formula	case	theory	remark	result
an N dangling bond (backed by three Ga) with O in place of the N near the interface of Al2SiO5 on GaN(0001)	1.2 Å into the GaN from interface 2, the N face, (000-1), of GaN against Al2SiO5	HISS	one site in one model; not checked against measurements	passivation reaction energy (negative if exothermic) exchanging atoms with O2 molecules and N2 molecules (Fermi level at mid-gap of GaN) -4.41 eV
N dangling bond (backed by three Al) with O in place of the N near the interface of Al2O3 on Al0.25Ga0.75N(0001)	in the Al0.25Ga0.75N, 1.3 Å away from interface 2 with Al2O3, nitrogen face (000-1)	r2SCAN meta-GGA	one site in one model; not checked against measurements	passivation reaction energy (negative if exothermic) exchanging atoms with O2 molecules and N2 molecules (Fermi level at mid-gap of Al0.25Ga0.75N) -4.38 eV